Simulation summary

| Crystal | System | Theory | Remark | Result |
|---|---|---|---|---|
| amorphous SiO2 with 4.1 OH/nm² | reaction [C4H10O2Si]H* + Ru(EtCp)2 → [C4H10O2Si]Ru(EtCp)* + EtCpH (Ru(EtCp)2 = bis(ethylcyclopentadienyl)ruthenium) at a full inhibitor layer of butyltrihydroxysilane (bound by Si(nBu)(OH)3 + H* → SiC4H11O2* + H2O; 2.8 per nm²), in-plane cell area 1.45 nm², pressure of the gas 10 Pa | transition-state theory on r2SCAN+rVV10 | not checked against measurements; one patch of a glass that a learned potential made; the slab has a lower form; with estimated vibrations | Arrhenius activation energy of the reaction from the adsorbed state (250 °C) 1.98 eV; log10 of the prefactor of the reaction from the adsorbed state in s⁻¹ (250 °C) 11.1; log10 of the rate constant of the reaction from the adsorbed state in s⁻¹ (250 °C) -8.0; log10 of the reverse rate constant in s⁻¹ (250 °C) 4.8; Arrhenius activation energy of desorption of the gaseous product (250 °C) 1.48 eV; log10 of the prefactor of desorption of the gaseous product in s⁻¹ (250 °C) 17.7 |
| a-Si3N4 with 4.3 NH2/nm² and 4.3 NH/nm² | reaction N-H* + Ru(EtCp)2 → N-Ru(EtCp)* + EtCpH (Ru(EtCp)2 = bis(ethylcyclopentadienyl)ruthenium) at a full inhibitor layer of butanoic acid (bound by nPrCOOH + NH2* → C4H7O2* + NH3; 4.3 per nm²), in-plane cell area 1.16 nm², pressure of the gas 10 Pa | transition-state theory on rev-vdW-DF2//r2SCAN+rVV10 | not checked against measurements; from a constrained structure, not a true saddle; its edge-sharing tetrahedra may be unusually reactive; one patch of a glass that a learned potential made; the slab has a lower form; with estimated vibrations | Arrhenius activation energy of the reaction from the adsorbed state (250 °C) 6.19 eV; log10 of the rate constant of the reaction from the adsorbed state in s⁻¹ (250 °C) -46.7; log10 of the reaction probability per collision (250 °C) -58.9 |